Crystal & System & Method & Lu(center)–Cl(ligand) distance [Å] & Angle between two Lu–Cl bonds [°] \\
\hline
gaseous LuCl2⁺ & singlet, cation of: lutetium dichloride & ωB97X-D3(BJ) & 2.300 & 115 \\